The reaction Hf(OCH3)3* + Cl* → Hf vacancy + HfCl(OCH3)3(g) at a top Hf atom (originally bonded to 4 O and 3 Cl) on Cl-terminated (1̄11) surface of monoclinic HfO₂ with 9.2 Cl atoms per nm² (surface area of 1.31 nm² per cell) was studied in ωB97M-V//r2SCAN+rVV10 (remark: not checked against measurements; includes the strain of a crowded layer; may include a rearrangement of the surface), where its desorption energy of the etch product equals 3.46 eV.
The reaction Al(CH3CN)* + 3 F* → Al vacancy + AlF3(CH3CN)(g) at a top Al atom (originally bonded to 5 F) on α-AlF3(01-12) at its fivefold site (1.92 nm² cell) was studied in RPBE//r2SCAN+rVV10 (remark: not checked against measurements), where its desorption energy of the etch product equals 3.24 eV.